Simulation summary

1. CuTeSe₃ [P-1]: r2SCAN+rVV10 electrons per atom (filled shells, Cu 3d) 9.6, band centre from the Fermi level (filled shells, Cu 3d) -2.88 eV, electrons per atom (filled shells, Te 5s) 1.9, band centre from the Fermi level (filled shells, Te 5s) -12.01 eV, electrons per atom (filled shells, Te 5p) 3.5, band centre from the Fermi level (filled shells, Te 5p) -4.23 eV
2. Ba₄AlNbO₈ [P2₁/c]: r2SCAN electrons per atom (filled shells, Ba 5p) 5.9, band centre from the valence band top (filled shells, Ba 5p) -10.60 eV, electrons per atom (filled shells, Al 3p) 0.8, band centre from the valence band top (filled shells, Al 3p) -2.25 eV, electrons per atom (filled shells, Nb 4d) 2.6, band centre from the valence band top (filled shells, Nb 4d) -3.30 eV
3. Rb2MnTe2 [Ibam]: r2SCAN+rVV10 electrons per atom (filled shells, Te 5p) 5.2, band centre from the valence band top (filled shells, Te 5p) -1.33 eV
4. Ca₄AlSi₃ [Pmm2]: r2SCAN electrons per atom (filled shells, Al 3p) 2.9, band centre from the Fermi level (filled shells, Al 3p) -1.98 eV, electrons per atom (filled shells, Si 3p) 3.7, band centre from the Fermi level (filled shells, Si 3p) -2.51 eV
5. TlEuW2O8 [C2/c]: r2SCAN electrons per atom (filled shells, Tl 6s) 1.9, band centre from the valence band top (filled shells, Tl 6s) -1.97 eV, electrons per atom (filled shells, Tl 6p) 0.4, band centre from the valence band top (filled shells, Tl 6p) -2.91 eV, electrons per atom (filled shells, Eu 5d) 1.1, band centre from the valence band top (filled shells, Eu 5d) -3.05 eV
6. Tl₈Pb [I4/mmm]: r2SCAN electrons per atom (filled shells, Tl 6s) 1.6, band centre from the Fermi level (filled shells, Tl 6s) -5.74 eV, electrons per atom (filled shells, Tl 6p) 1.4, band centre from the Fermi level (filled shells, Tl 6p) -3.26 eV, electrons per atom (filled shells, Pb 6s) 1.7, band centre from the Fermi level (filled shells, Pb 6s) -8.15 eV
7. BaCa₄Ag₂ [P2₁/m]: r2SCAN electrons per atom (filled shells, Ba 5p) 6.0, band centre from the Fermi level (filled shells, Ba 5p) -14.53 eV, electrons per atom (filled shells, Ag 4d) 9.9, band centre from the Fermi level (filled shells, Ag 4d) -5.02 eV
8. C₁₆H₁₂N₈Zn [C2/c]: r2SCAN+rVV10 electrons per atom (filled shells, H 1s) 0.7, band centre from the valence band top (filled shells, H 1s) -5.40 eV